Computed values

crystal	space group	system	theory	remark	result
PbHgSeTe	P4mm	-	DFT-r2SCAN	-	density ρ 8.621 g cm⁻³; mean nearest-neighbour distance 2.904 Å; unit cell dimension a 4.384 Å; cell parameter along the c axis 12.32 Å; mean Hg-site bond distance (CN = 6) 3.094 Å
triclinic C20H16	P-1, no. 2	at p = 1.5 GPa	HSE06+D3	doubtful	effective mass of electrons 3.47 m_0
hexagonal Ir2B3	P63/mmc, no. 194	with the lattice vectors of Co2B3	MS-B86bl	-	mean density of states in a window of roughly ±0.2 eV centred on EF 0.242 states/eV per atom
HIrS2	Pmn21	-	rev-vdW-DF2	-	hole effective mass (harmonic mean over directions) 0.273 m_0; VRH shear modulus G 33.99 GPa; Hill Young's modulus EH 82.57 GPa; median optical excitation energy 2.837 eV; Poisson's ratio (Voigt–Reuss–Hill average) 0.214
rhombohedral Cs3InF4	R3m, no. 160	-	AM05	-	theoretical direct band gap 3.679 eV
K2BaPtO4	I-4m2	-	DFT-r2SCAN	doubtful: two programs disagree under PBEsol	reflectance R at λ = 589 nm 19.86 %; index of refraction n for 589 nm light 1.298; extinction coefficient k at 589 nm 1.095
orthorhombic BaSr3O3	Imm2, no. 44	-1% (001) biaxial strain	PBEsol+D3(BJ)	doubtful	effective mass of electrons 0.32 m_0
W4MoN5	P-6m2	-	PET-OMat-S (machine-learned potential)	-	K0 359 GPa